Simulation summary

Formula & Symmetry & Case & Theory & Surface energy [J/m^2] \\
\hline
Cr(BF$_{4}$)$_{2}$ & C2/c, monoclinic & (11$\bar{1}$) surface plane, terminated by F over B & r2SCAN+U & 0.10 \\
Ba$_{4}$Ga$_{4}$SnSe$_{12}$ & P$\bar{4}$2$_{1}$c, tetragonal & (001) surface plane, terminated by 2 Se over 2 Se & r2SCAN+rVV10 & 0.58 \\
Sc$_{6}$MgIn & P4/mmm, tetragonal & (101) surface plane, terminated by a half-occupied layer of ScMg over 2 Sc & DFT-r2SCAN & 1.38 \\
copper(II) metasilicate & Pmma, orthorhombic & (001) surface plane, terminated by O (out of SiO) over Si (out of SiO) and 2 O & r2SCAN+rVV10 & 0.31 \\
Zr$_{6}$RhBi$_{2}$ & P$\bar{6}$2m, hexagonal & (10$\bar{1}$0) surface plane, terminated by Zr over Bi & DFT-r2SCAN & 1.37 \\
delafossite silver indium oxide & R$\bar{3}$m, rhombohedral & (01$\bar{1}$2) surface plane, terminated by O over AgIn & DFT-r2SCAN & 0.78 \\
Li$_{2}$Ca & Fd$\bar{3}$m, cubic & (110) surface plane, terminated by a half-occupied layer of Li over LiCa & DFT-r2SCAN & 0.54 \\
Ca5Ge3 & I4/mcm & (001) surface, ending in half a plane of Ge over 2 Ca & DFT-r2SCAN & 0.89 \\